Relaxed structures from a DFT study of an O vacancy near the interface of amorphous Al2O3 on monolayer MoS2

They can include metastable forms and reference structures, such as a clean host or a free molecule. Learned potentials proposed many of the starting structures, and made any amorphous part.

A periodic cell (Al60H8Mo16O93S32, charge +1, net moment 1 μB), relaxed in r2SCAN+rVV10:
209
Lattice="12.6898 0 0 0 10.9897 0 0 0 19.6064" pbc="T T T"
S 3.602 1.699 1.497
S 6.771 1.697 1.495
S 9.938 1.695 1.508
S 2.001 4.443 1.522
S 5.182 4.442 1.497
S 8.353 4.444 1.497
S 11.532 4.444 1.497
S 0.426 7.191 1.483
S 3.607 7.18 1.493
S 6.768 7.188 1.504
S 9.93 7.199 1.498
S 2.027 9.931 1.514
S 5.191 9.932 1.499
S 8.352 9.936 1.504
S 11.492 9.938 1.519
S 0.395 1.71 1.573
Mo 11.528 6.282 3.042
Mo 0.407 9.016 3.046
Mo 2.017 0.788 3.06
Mo 5.186 0.779 3.052
Mo 8.349 0.778 3.06
Mo 11.512 0.773 3.081
Mo 0.418 3.548 3.093
Mo 3.599 3.527 3.063
Mo 6.768 3.526 3.058
Mo 9.943 3.536 3.058
Mo 2.013 6.281 3.053
Mo 5.184 6.266 3.061
Mo 8.354 6.271 3.057
Mo 3.613 9.006 3.055
Mo 6.773 9.021 3.064
Mo 9.93 9.024 3.074
S 0.422 1.697 4.634
S 3.609 1.688 4.603
S 6.765 1.696 4.618
S 9.929 1.707 4.617
S 5.185 4.436 4.621
S 8.354 4.44 4.619
S 2.019 4.461 4.629
S 11.516 4.478 4.608
S 0.422 7.192 4.607
S 3.6 7.184 4.62
S 6.769 7.186 4.62
S 9.944 7.187 4.613
S 2.003 9.919 4.57
S 5.185 9.94 4.617
S 8.349 9.942 4.631
S 11.526 9.929 4.628
H 2.12 10.506 6.577
H 8.426 6.818 6.732
H 9.213 2.135 7.113
H 3.289 2.233 7.234
O 2.319 2.529 7.271
O 11.392 3.501 7.313
O 2.375 10.787 7.473
O 10.605 9.116 7.642
O 11.694 6.571 7.711
O 8.579 6.789 7.689
O 12.414 0.586 7.81
O 4.766 1.9 7.779
O 9.544 1.67 7.889
O 0.838 8.832 7.931
O 3.873 4.64 8.013
O 1.094 5.292 8.049
Al 1.422 1.22 8.146
O 6.674 4.444 8.059
Al 12.016 4.875 8.099
Al 11.389 2.032 8.2
Al 10.259 7.528 8.172
Al 12.058 9.83 8.198
Al 0.807 7.078 8.348
Al 5.276 3.474 8.395
Al 2.174 3.944 8.401
O 2.799 7.447 8.428
O 5.68 7.043 8.514
Al 2.612 9.269 8.512
O 4.585 9.779 8.46
Al 7.187 5.977 8.588
Al 5.195 0.496 8.721
Al 4.059 6.255 8.667
O 0.58 2.715 9.059
O 6.853 0.987 9.175
Al 8.569 1.407 9.36
Al 5.574 8.599 9.361
O 2.371 1.037 9.646
O 11.562 4.839 9.841
O 10.105 7.249 9.889
O 10.994 1.938 9.97
O 0.259 7.275 10.049
O 12.055 9.902 9.996
O 9.423 0.061 10.122
O 2.612 3.737 10.117
O 5.238 3.218 10.194
O 6.924 9.302 10.228
O 7.611 6.199 10.294
O 2.288 9.511 10.341
O 4.877 0.385 10.578
Al 1.56 2.335 10.596
O 8.05 2.567 10.615
Al 11.271 0.299 10.808
Al 11.692 3.355 10.751
Al 11.495 6.419 10.767
Al 6.273 1.833 10.894
O 4.72 8.415 10.884
Al 0.476 8.825 10.943
Al 3.113 0.17 10.971
Al 4.026 4.323 11.049
Al 8.281 10.127 11.027
Al 8.917 7.17 11.297
O 0.263 0.867 11.382
Al 5.736 9.892 11.66
O 0.47 3.235 11.793
Al 6.796 5.679 11.763
Al 3.245 8.397 11.845
O 9.149 8.859 11.831
O 7.094 0.197 11.941
O 2.668 1.66 12.125
Al 8.79 3.153 12.072
O 10.51 3.548 12.072
O 10.167 6.192 12.08
O 5.242 5.061 12.179
O 12.507 5.695 12.25
O 1.583 8.114 12.286
O 11.89 8.342 12.276
O 3.706 10.126 12.416
O 10.656 10.869 12.485
O 5.899 2.284 12.629
O 2.852 4.427 12.568
O 7.645 4.355 12.654
O 7.703 6.851 12.723
Al 0.755 1.554 12.923
Al 10.493 9.156 13.032
Al 0.984 4.449 13.068
Al 10.901 4.964 13.125
O 8.806 1.829 13.207
Al 0.35 7.17 13.169
O 6.179 9.098 13.188
O 3.9 7.346 13.278
Al 3.213 2.75 13.599
Al 10.312 1.084 13.708
Al 7.094 1.273 13.653
Al 6.093 3.837 13.702
O 1.41 0.079 13.824
Al 3.355 5.732 13.878
Al 3.133 10.855 13.904
O 11.992 1.589 14.066
O 1.479 2.887 14.094
Al 8.091 5.798 14.097
O 1.518 5.924 14.081
Al 4.93 8.445 14.207
O 12.159 4.362 14.312
O 9.593 4.823 14.329
O 4.348 3.926 14.415
O 9.412 8.735 14.465
O 3.782 1.325 14.614
O 11.998 7.139 14.691
O 6.886 2.655 14.834
O 6.539 5.306 14.779
Al 7.523 9.184 14.798
O 6.955 10.935 14.823
O 11.71 9.755 14.893
O 3.706 9.579 14.978
Al 0.254 10.954 15.127
O 9.781 0.458 15.217
Al 12.557 2.849 15.391
O 6.061 8.275 15.513
Al 0.015 5.643 15.69
O 3.643 5.953 15.689
O 8.458 6.624 15.71
Al 10.138 7.126 15.8
Al 12.53 8.395 15.999
Al 10.025 9.826 16.041
Al 9.873 4.358 16.056
O 10.781 2.84 16.226
Al 4.383 4.405 16.184
O 1.155 9.633 16.179
O 0.485 1.321 16.26
Al 4.091 1.476 16.385
O 10.985 5.664 16.444
O 0.662 4.129 16.474
Al 2.884 9.577 16.535
O 8.249 9.669 16.473
Al 7.002 2.796 16.607
Al 7.067 5.549 16.588
O 0.953 7.009 16.586
Al 7.066 0.061 16.676
Al 9.845 1.414 16.696
O 3.335 3.046 16.725
O 8.303 4.177 16.802
O 10.889 8.374 16.778
O 5.736 1.36 16.89
O 5.864 4.139 17.002
Al 2.655 6.66 17.029
O 3.003 0.258 17.191
O 8.158 1.483 17.155
Al 5.578 8.118 17.206
O 3.643 8.173 17.308
O 10.586 0.018 17.476
Al 1.989 3.851 17.579
Al 1.363 0.847 17.691
O 6.318 6.684 17.684
O 5.935 9.83 17.701
O 2.717 5.31 18.089
H 11.346 10.862 18.072
H 5.452 10.25 18.422
O 1.56 2.416 18.555
O 0.34 10.84 18.641
H 0.628 10.135 19.225
H 1.045 2.436 19.385

A periodic cell (Al60H8Mo16O93S32, charge +2), relaxed in r2SCAN+rVV10:
209
Lattice="12.6898 0 0 0 10.9897 0 0 0 19.6064" pbc="T T T"
S 4.384 1.008 1.547
S 7.554 1.008 1.543
S 10.727 1.011 1.549
S 2.816 3.787 1.547
S 5.973 3.769 1.541
S 9.143 3.752 1.537
S 12.313 3.768 1.545
S 7.546 6.5 1.544
S 10.723 6.512 1.537
S 9.138 9.257 1.536
S 1.229 1.005 1.595
S 1.216 6.522 1.551
S 4.388 6.519 1.565
S 12.313 9.247 1.573
S 2.805 9.256 1.569
S 5.96 9.251 1.555
Mo 2.812 0.098 3.126
Mo 5.972 0.098 3.107
Mo 9.14 0.095 3.104
Mo 12.305 0.098 3.116
Mo 4.394 2.848 3.098
Mo 7.556 2.843 3.097
Mo 10.731 2.843 3.103
Mo 1.228 2.865 3.1
Mo 2.801 5.609 3.113
Mo 5.965 5.587 3.118
Mo 9.145 5.584 3.091
Mo 12.315 5.603 3.099
Mo 1.21 8.343 3.121
Mo 4.39 8.341 3.131
Mo 7.558 8.343 3.094
Mo 10.714 8.338 3.105
S 2.813 3.78 4.642
S 12.329 3.767 4.643
S 7.564 6.507 4.642
S 1.2 1.035 4.651
S 4.395 1.021 4.668
S 7.558 1.015 4.662
S 10.719 1.018 4.668
S 5.973 3.749 4.664
S 9.143 3.755 4.657
S 1.2 6.513 4.672
S 4.38 6.509 4.706
S 10.716 6.503 4.65
S 2.797 9.252 4.681
S 5.986 9.261 4.672
S 9.133 9.254 4.661
S 12.298 9.255 4.671
H 1.997 10.757 6.536
H 8.312 6.921 6.724
H 9.04 2.464 7.182
H 3.15 2.445 7.267
O 2.175 2.742 7.295
O 11.145 3.751 7.335
O 2.211 0.004 7.447
O 10.44 9.343 7.633
O 11.512 6.807 7.737
O 8.451 6.97 7.688
O 12.236 0.808 7.798
O 4.596 2.104 7.789
O 9.353 1.907 7.906
O 0.667 9.041 7.947
O 0.896 5.508 8.043
Al 3.983 6.564 8.001
Al 1.248 1.427 8.12
O 6.472 4.66 8.098
O 3.708 4.869 8.101
Al 11.803 5.102 8.125
Al 11.221 2.27 8.217
Al 10.079 7.771 8.199
Al 11.888 10.058 8.196
Al 0.576 7.29 8.333
O 2.689 7.663 8.265
Al 1.95 4.152 8.414
O 5.548 7.275 8.4
O 4.413 9.973 8.445
Al 5.11 3.651 8.455
Al 2.444 9.475 8.477
Al 7.056 6.184 8.584
Al 5.014 0.687 8.729
O 0.385 2.923 9.006
O 6.665 1.156 9.197
Al 8.371 1.62 9.372
Al 5.388 8.787 9.359
O 2.159 1.235 9.645
O 11.342 5.079 9.862
O 9.921 7.516 9.919
O 10.812 2.163 9.991
O 0.085 7.477 10.05
O 11.869 10.12 9.993
O 9.228 0.274 10.136
O 2.363 3.948 10.121
O 4.996 3.294 10.23
O 6.74 9.48 10.248
O 7.46 6.436 10.272
O 2.106 9.693 10.308
O 4.676 0.55 10.589
Al 1.292 2.51 10.586
O 7.811 2.764 10.636
Al 11.067 0.507 10.814
Al 11.407 3.608 10.796
Al 11.291 6.671 10.801
Al 6.065 1.968 10.948
O 4.525 8.621 10.871
Al 0.294 9.035 10.93
Al 2.904 0.362 10.971
Al 8.089 10.333 11.042
Al 3.782 4.36 11.057
Al 8.695 7.403 11.311
O 0.07 1.073 11.38
O 4.806 5.706 11.397
Al 6.471 5.948 11.659
Al 5.53 10.059 11.667
O 0.221 3.445 11.788
Al 3.06 8.577 11.839
O 8.935 9.08 11.893
O 6.877 0.392 11.963
O 2.45 1.859 12.132
Al 8.473 3.416 12.103
O 10.206 3.802 12.079
O 9.939 6.444 12.114
O 12.275 5.898 12.259
O 1.393 8.314 12.274
O 11.695 8.543 12.263
O 3.476 10.309 12.421
O 10.443 0.091 12.493
O 2.717 4.566 12.581
O 7.182 4.56 12.61
O 5.654 2.462 12.707
O 7.415 7.053 12.692
Al 0.532 1.76 12.933
Al 0.745 4.64 13.073
Al 10.632 5.197 13.145
Al 10.317 9.361 13.081
O 8.553 2.062 13.21
Al 0.167 7.368 13.159
O 5.947 9.293 13.218
O 3.705 7.526 13.266
Al 2.997 2.945 13.635
Al 10.061 1.303 13.697
Al 6.88 1.426 13.688
O 1.168 0.285 13.833
Al 2.891 0.05 13.9
Al 5.905 3.929 13.907
Al 3.141 5.926 13.883
O 1.33 6.095 14.036
O 11.743 1.808 14.058
O 1.241 3.101 14.097
Al 7.783 6.041 14.087
Al 4.684 8.638 14.228
O 11.892 4.579 14.32
O 9.251 5.002 14.284
O 4.138 4.138 14.459
O 9.189 8.862 14.508
O 3.552 1.5 14.622
O 11.848 7.354 14.679
O 6.282 5.479 14.798
Al 7.268 9.361 14.825
O 6.705 0.116 14.859
O 6.726 2.776 14.931
O 11.438 9.961 14.859
O 3.45 9.766 14.991
Al 0.003 0.154 15.124
O 9.501 0.664 15.198
Al 12.265 3.047 15.394
O 5.806 8.463 15.541
O 3.45 6.224 15.644
Al 12.396 5.847 15.708
O 8.137 6.817 15.728
Al 9.781 7.394 15.832
Al 9.551 4.572 16.027
Al 12.281 8.571 15.996
O 0.893 9.803 16.143
Al 9.789 10.049 16.052
O 10.484 3.059 16.199
O 0.215 1.514 16.268
Al 3.834 1.631 16.395
Al 4.007 4.659 16.369
O 10.658 5.904 16.378
O 0.349 4.331 16.498
Al 2.612 9.769 16.542
O 8.016 9.849 16.488
Al 6.768 5.728 16.615
O 0.697 7.162 16.634
Al 6.819 0.236 16.712
Al 9.567 1.623 16.685
Al 6.73 2.968 16.704
O 3.022 3.163 16.693
O 8.016 4.374 16.845
O 10.65 8.586 16.782
O 5.471 1.53 16.935
O 5.566 4.311 17.017
Al 2.42 6.864 16.97
O 2.716 0.44 17.215
O 7.9 1.657 17.216
Al 5.305 8.308 17.229
O 3.371 8.371 17.327
O 10.339 0.236 17.447
Al 1.699 3.981 17.537
Al 1.071 1.03 17.721
O 6.01 6.857 17.709
O 5.685 10.014 17.727
O 2.672 5.377 17.854
H 11.117 0.09 18.03
H 5.179 10.464 18.413
O 1.228 2.616 18.586
O 0.017 10.972 18.566
H 0.163 10.38 19.308
H 0.66 2.754 19.362

A periodic cell (Al60H8Mo16O93S32), relaxed in r2SCAN+rVV10:
209
Lattice="12.6898 0 0 0 10.9897 0 0 0 19.6064" pbc="T T T"
S 3.621 1.696 1.522
S 6.787 1.695 1.521
S 9.955 1.693 1.527
S 2.024 4.445 1.537
S 5.202 4.441 1.521
S 8.371 4.442 1.519
S 11.55 4.442 1.516
S 0.445 7.191 1.504
S 3.627 7.182 1.518
S 6.785 7.188 1.529
S 9.948 7.198 1.519
S 2.048 9.93 1.534
S 5.208 9.933 1.526
S 8.369 9.935 1.526
S 11.514 9.936 1.537
S 0.415 1.708 1.593
Mo 2.035 0.785 3.082
Mo 5.203 0.779 3.08
Mo 8.368 0.777 3.082
Mo 11.531 0.772 3.099
Mo 0.436 3.547 3.11
Mo 3.619 3.526 3.085
Mo 6.786 3.526 3.081
Mo 9.961 3.535 3.077
Mo 2.032 6.282 3.075
Mo 5.202 6.265 3.086
Mo 8.373 6.27 3.078
Mo 11.546 6.28 3.061
Mo 0.428 9.017 3.066
Mo 3.631 9.006 3.081
Mo 6.792 9.02 3.088
Mo 9.95 9.022 3.094
S 3.621 1.69 4.633
S 6.784 1.696 4.644
S 9.951 1.705 4.636
S 5.203 4.434 4.646
S 8.375 4.439 4.641
S 2.037 4.46 4.647
S 11.535 4.476 4.628
S 0.439 7.192 4.628
S 3.616 7.182 4.645
S 6.789 7.185 4.644
S 9.965 7.186 4.633
S 2.021 9.919 4.596
S 5.203 9.938 4.644
S 11.545 9.928 4.648
S 0.439 1.697 4.654
S 8.37 9.94 4.654
H 2.011 10.545 6.63
H 8.381 6.881 6.764
H 9.103 2.138 7.117
H 3.226 2.24 7.335
O 11.395 3.483 7.321
O 2.251 2.56 7.354
O 2.299 10.827 7.512
O 10.592 9.085 7.641
O 11.692 6.542 7.723
O 8.564 6.81 7.712
O 12.35 0.582 7.813
O 4.716 1.969 7.821
O 9.473 1.661 7.866
O 0.815 8.829 7.927
O 6.714 4.461 8.035
O 3.925 4.735 7.976
Al 12.03 4.849 8.127
O 1.099 5.286 8.053
Al 1.33 1.253 8.222
Al 11.302 2.012 8.205
Al 10.259 7.497 8.188
Al 12.032 9.816 8.21
Al 5.286 3.549 8.415
Al 2.307 4.055 8.364
Al 0.839 7.076 8.374
O 4.562 9.844 8.441
O 5.68 7.09 8.521
O 2.792 7.466 8.467
Al 2.59 9.281 8.518
Al 7.15 6.007 8.604
Al 5.176 0.554 8.74
Al 4.058 6.271 8.953
O 6.835 1.047 9.181
O 0.422 2.658 9.209
Al 5.564 8.652 9.321
Al 8.574 1.417 9.399
O 2.317 1.048 9.681
O 11.576 4.803 9.863
O 10.105 7.204 9.901
O 10.839 1.909 9.958
O 12.021 9.892 10.004
O 9.384 0.011 10.113
O 2.626 3.741 10.073
O 0.246 7.273 10.062
O 5.269 3.32 10.219
O 6.901 9.348 10.202
O 7.587 6.178 10.319
O 2.255 9.528 10.343
O 4.854 0.439 10.584
Al 1.609 2.4 10.618
O 8.047 2.57 10.65
Al 11.759 3.252 10.692
Al 11.197 0.277 10.818
Al 11.501 6.376 10.776
O 4.71 8.494 10.848
Al 6.25 1.908 10.898
Al 3.095 0.172 10.976
Al 4.02 4.544 10.99
Al 0.455 8.826 10.957
Al 8.246 10.11 11.04
Al 8.904 7.114 11.298
O 0.125 0.869 11.44
Al 5.709 9.92 11.653
O 0.498 3.232 11.824
Al 6.758 5.665 11.793
Al 3.24 8.371 11.805
O 9.111 8.815 11.808
O 7.086 0.198 11.96
O 2.624 1.641 12.134
Al 8.82 3.158 12.087
O 10.559 3.5 12.056
O 10.172 6.158 12.095
O 12.525 5.695 12.271
O 1.576 8.135 12.294
O 11.881 8.336 12.3
O 5.231 5.054 12.359
O 3.698 10.124 12.405
O 10.581 10.832 12.505
O 5.875 2.287 12.647
O 2.855 4.405 12.555
O 7.654 4.346 12.66
O 7.702 6.831 12.74
Al 0.744 1.551 12.926
Al 10.44 9.111 12.987
Al 1.019 4.451 13.082
Al 10.929 4.914 13.11
O 8.81 1.835 13.23
Al 0.375 7.167 13.181
O 3.91 7.353 13.218
O 6.178 9.1 13.174
Al 7.087 1.276 13.644
Al 3.224 2.751 13.594
Al 10.306 1.068 13.722
Al 6.053 3.844 13.735
O 1.402 0.064 13.842
Al 3.466 5.693 13.818
Al 3.124 10.831 13.894
O 11.992 1.563 14.106
O 1.486 2.873 14.119
Al 8.114 5.749 14.085
O 1.563 5.913 14.099
Al 4.934 8.417 14.184
O 12.183 4.358 14.326
O 9.615 4.766 14.318
O 4.303 3.923 14.489
O 9.436 8.716 14.466
O 3.799 1.295 14.587
O 12.047 7.157 14.719
O 6.868 2.642 14.843
O 6.571 5.287 14.798
Al 7.53 9.18 14.78
O 6.977 10.93 14.82
O 3.703 9.55 14.968
O 11.726 9.773 14.993
O 9.786 0.457 15.242
Al 0.256 10.98 15.151
Al 12.572 2.849 15.4
O 6.077 8.269 15.493
O 3.773 6.062 15.599
Al 0.042 5.644 15.682
O 8.495 6.585 15.701
Al 10.155 7.125 15.803
Al 12.548 8.403 16.03
Al 9.876 4.357 16.058
Al 10.054 9.825 16.052
O 0.516 1.333 16.291
Al 4.123 1.447 16.346
O 10.795 2.842 16.253
Al 4.293 4.459 16.315
O 1.174 9.641 16.252
O 11.005 5.659 16.434
O 0.663 4.132 16.504
Al 2.914 9.57 16.537
O 8.27 9.654 16.466
Al 6.987 2.791 16.609
Al 7.066 5.528 16.577
O 0.996 6.997 16.617
Al 7.093 0.053 16.667
Al 9.849 1.421 16.709
O 3.324 2.959 16.717
O 8.304 4.16 16.811
O 10.898 8.357 16.811
O 5.751 1.333 16.895
Al 2.728 6.677 16.912
O 5.843 4.132 17.009
O 3.048 0.237 17.2
O 8.162 1.482 17.167
Al 5.613 8.112 17.187
O 3.677 8.176 17.319
O 10.585 0.029 17.513
Al 2.008 3.784 17.545
Al 1.409 0.821 17.698
O 6.348 6.681 17.681
O 5.971 9.818 17.701
O 2.968 5.202 17.815
H 11.359 10.904 18.093
H 5.429 10.264 18.362
O 1.582 2.399 18.582
O 0.39 10.879 18.728
H 0.587 9.991 19.029
H 1.039 2.413 19.393

A periodic cell (Al60H8Mo16O93S32, charge +1, net moment 1 μB), relaxed in r2SCAN+rVV10:
209
Lattice="12.6898 0 0 0 10.9897 0 0 0 19.6064" pbc="T T T"
S 10.52 1.354 1.643
S 8.929 4.099 1.64
S 12.116 4.118 1.627
S 10.511 6.857 1.638
S 8.919 9.596 1.647
S 1.013 1.344 1.706
S 4.18 1.351 1.669
S 7.338 1.352 1.666
S 2.613 4.134 1.681
S 5.763 4.112 1.678
S 7.321 6.84 1.68
S 1.031 6.857 1.673
S 4.185 6.852 1.748
S 2.617 9.577 1.699
S 5.742 9.584 1.694
S 12.107 9.579 1.682
Mo 2.606 0.429 3.233
Mo 5.757 0.433 3.234
Mo 8.938 0.432 3.204
Mo 12.09 0.432 3.211
Mo 1.004 3.213 3.207
Mo 4.187 3.182 3.229
Mo 7.355 3.191 3.217
Mo 10.53 3.199 3.19
Mo 8.937 5.925 3.196
Mo 12.106 5.944 3.191
Mo 1.001 8.679 3.235
Mo 7.352 8.69 3.223
Mo 10.502 8.686 3.207
Mo 2.578 5.939 3.272
Mo 5.77 5.902 3.273
Mo 4.188 8.687 3.293
S 10.525 1.373 4.75
S 12.114 4.128 4.724
S 10.511 6.853 4.744
S 4.175 1.35 4.78
S 0.984 1.368 4.751
S 7.364 1.356 4.769
S 2.584 4.093 4.771
S 5.777 4.061 4.797
S 8.956 4.102 4.761
S 7.376 6.85 4.76
S 0.965 6.856 4.792
S 2.574 9.595 4.791
S 5.795 9.611 4.81
S 8.939 9.604 4.773
S 12.088 9.6 4.77
S 4.181 6.827 4.909
H 1.949 10.84 6.609
H 8.311 6.948 6.714
H 8.615 1.571 6.884
O 11.209 3.563 7.283
H 3.099 2.353 7.366
O 2.146 2.722 7.412
Al 4.099 6.628 7.528
O 2.092 0.023 7.55
O 9.139 1.616 7.692
O 11.543 6.564 7.734
O 8.502 6.896 7.671
O 10.499 9.174 7.664
O 12.154 0.734 7.789
O 4.6 2.078 7.811
Al 10.894 2.029 7.934
O 3.887 4.912 7.874
O 0.671 8.92 7.931
O 0.978 5.417 7.994
O 6.608 4.582 8.057
O 2.817 7.652 8.091
Al 1.106 1.462 8.24
Al 11.916 4.836 8.17
Al 10.147 7.581 8.175
Al 11.917 9.958 8.196
Al 2.246 4.279 8.285
Al 0.539 7.165 8.266
O 5.625 7.234 8.252
Al 5.217 3.627 8.388
Al 2.445 9.41 8.417
O 4.421 9.948 8.374
Al 7.099 6.134 8.542
Al 5.068 0.636 8.694
O 6.709 1.128 9.175
O 0.326 2.883 9.227
Al 5.347 8.694 9.261
Al 8.475 1.543 9.373
O 2.094 1.24 9.712
O 10.493 2.021 9.701
O 11.423 4.804 9.879
O 10.005 7.302 9.89
O 2.582 4.07 10.013
O 0.097 7.334 10.006
O 11.913 10.067 10.009
O 9.175 0.067 10.093
O 5.119 3.324 10.188
O 7.465 6.365 10.249
O 6.679 9.41 10.168
O 2.107 9.642 10.259
O 4.682 0.513 10.527
Al 1.559 2.712 10.568
O 7.882 2.669 10.629
Al 11.631 3.134 10.635
Al 10.891 0.37 10.748
Al 11.355 6.38 10.735
O 4.489 8.518 10.777
Al 2.924 0.302 10.914
Al 6.147 1.922 10.89
Al 0.267 8.885 10.898
Al 8.031 10.168 11.009
Al 3.946 4.339 11.097
Al 8.795 7.224 11.263
O 12.267 1.339 11.372
Al 5.498 9.987 11.584
O 4.945 5.568 11.746
Al 6.617 5.836 11.702
O 0.433 3.44 11.783
Al 3.057 8.515 11.782
O 8.95 8.916 11.79
O 6.881 0.3 11.908
O 10.403 3.514 12.025
O 9.99 6.18 12.039
O 2.478 1.819 12.071
Al 8.635 3.28 12.067
O 1.398 8.224 12.219
O 12.349 5.808 12.255
O 11.708 8.448 12.266
O 3.508 10.248 12.349
O 10.378 10.932 12.48
O 5.707 2.396 12.642
O 7.363 4.441 12.597
O 2.784 4.481 12.56
O 7.567 6.934 12.702
Al 0.506 1.764 12.838
Al 10.286 9.23 12.993
Al 0.842 4.586 13.087
Al 10.758 4.956 13.059
Al 0.185 7.285 13.145
O 5.982 9.192 13.095
O 8.609 1.93 13.178
O 3.711 7.499 13.219
Al 6.931 1.317 13.623
Al 3.05 2.861 13.625
O 1.179 0.215 13.66
Al 10.125 1.194 13.677
Al 5.987 3.839 13.843
Al 3.242 5.868 13.817
Al 2.907 10.948 13.84
Al 7.943 5.861 14.047
O 1.415 6.044 14.022
O 11.809 1.696 14.079
O 1.31 3.01 14.1
O 9.401 4.806 14.248
Al 4.762 8.567 14.151
O 12.006 4.475 14.311
O 4.227 4.029 14.426
O 9.261 8.777 14.449
O 3.591 1.394 14.567
O 11.89 7.264 14.687
O 6.408 5.363 14.752
Al 7.388 9.246 14.791
O 6.798 10.98 14.793
O 6.775 2.658 14.872
O 3.541 9.699 14.921
O 11.522 9.892 14.902
Al 0.08 0.103 15.039
O 9.588 0.579 15.198
Al 12.383 2.95 15.394
O 5.904 8.362 15.451
O 3.567 6.138 15.578
Al 12.5 5.754 15.702
O 8.306 6.668 15.665
Al 9.949 7.264 15.777
Al 9.675 4.452 16.01
Al 12.378 8.517 15.977
O 1.025 9.727 16.036
Al 9.896 9.953 16.027
O 0.357 1.415 16.233
O 10.611 2.95 16.224
Al 3.928 1.532 16.337
Al 4.113 4.561 16.304
O 10.78 5.776 16.382
O 8.113 9.742 16.448
O 0.469 4.239 16.492
Al 2.726 9.677 16.484
Al 6.82 2.857 16.643
O 3.13 3.067 16.644
Al 6.888 5.608 16.556
O 0.804 7.089 16.596
Al 6.916 0.13 16.653
Al 9.669 1.524 16.686
O 8.12 4.245 16.79
O 10.737 8.48 16.762
O 5.564 1.417 16.869
Al 2.53 6.772 16.905
O 5.668 4.208 16.966
Al 5.416 8.2 17.148
O 2.842 0.334 17.171
O 7.986 1.55 17.178
O 3.489 8.275 17.253
O 10.433 0.133 17.452
Al 1.823 3.881 17.524
O 6.139 6.76 17.625
Al 1.2 0.919 17.683
O 5.788 9.9 17.663
O 2.796 5.29 17.791
H 11.216 10.969 18.02
H 5.292 10.329 18.369
O 0.207 10.802 18.524
O 1.382 2.496 18.555
H 0.282 10.421 19.402
H 1.15 2.489 19.5
